| Compound | Symmetry | System | Functional | Remark | Result |
|---|---|---|---|---|---|
| free-standing α-Ga2O3 in the corundum structure (R-3c, (10-10) slab, thickness = 13 cation layers) | - | Miller indices referred to a 5.0 × 5.0 × 13.4 Å cell, clean surface | LDA on r2SCAN+rVV10 geometries | not checked against measurements | E_surf (mean of both faces) 1.86 J/m^2; E − E_bulk (β, C2/m) 293.3 meV per cation; energy of the bulk phase the film was cut from, relative to β (C2/m) -6.1 meV per cation; unsigned vacuum potential jump ΔV_vac between opposite faces 0.00 eV |
| gallium monophosphide (GaP) | #216 | substitutional Zn on the Ga site at the P-core 30° Shockley partial, Burgers vector 1/6⟨112⟩, line along ⟨110⟩, glide plane (111), core structure: glide set, with its core atoms paired along the line, one defect per 15.4 Å of line | HSE06 on r2SCAN geometries | the same calculation in r2SCAN missed its lab check in Si; includes the potential of a charged line, which depends on the cell | segregation energy to the dislocation with EF at VBM + 0.36 eV, sign chosen so that positive means attraction 0.45 eV; segregation energy to the dislocation with EF at VBM + 1.34 eV, sign chosen so that positive means attraction 0.45 eV |
| gas-phase reaction between RuF5 and CH3 yielding RuF4 and CH3F by abstraction | - | - | transition-state theory with Eckart tunneling on ωB97M-V//ωB97X-D3(BJ) | not checked against measurements; overstated, as the saddle lies below the reactants | log10 per-collision reaction probability (HPL, 100 °C) -0.1; log10 per-collision reaction probability (HPL, 200 °C) -0.5; log10 per-collision reaction probability (HPL, 300 °C) -1.0; log10 per-collision reaction probability (HPL, 400 °C) -1.4 |
| clean Rh(111) single-crystal surface | - | ordered monolayer of the amine C12H27N (R-NH2 → RNH2*, R = dodecyl), 5.36 × 10¹⁴ molecules/cm², 1 per cell | r2SCAN+rVV10 on rev-vdW-DF2 geometries | this kind of calculation missed its lab check; such changes were mostly too negative | ΔΦ -3.41 eV |